Simulation summary

r2SCAN meta-GGA gives a sheet of W2SnTe4Se2 (remark: doubtful) a work function Φ of 4.95 eV. DFT-LDA predicts that the (001) facet of ZrCoSi (#62) (slab thickness = 10.6 Å) has a work function Φ of 3.70 eV. r2SCAN meta-GGA gives a (100) slab of TaWO4 (thickness ≈ 8 Å, indexed as {001} in the underlying tetragonal cell, Mo substituted for the outermost Ta) a work function Φ of 3.45 eV. r2SCAN+SOC predicts that the (110) facet of Pd5Zn4Al (#123) (slab thickness = 4.4 Å) has a work function Φ of 4.58 eV. optB88-vdW predicts that the (11-20) facet of BaPdInGa (#160) (slab thickness = 4.5 Å) has a work function Φ of 3.05 eV. r2SCAN meta-GGA predicts that the (0001) facet of CaMg3Cu3 (#176) (slab thickness = 10.6 Å) has a work function Φ of 3.43 eV. rev-vdW-DF2 gives an isolated sheet of Ni3GaTe2 (#194) (4 layers thick) a work function Φ of 4.47 eV. HSE06 hybrid DFT gives the (10-10) facet of Mg3Y3PtSi2 (#189) (slab thickness = 12.4 Å) a work function Φ of 2.87 eV.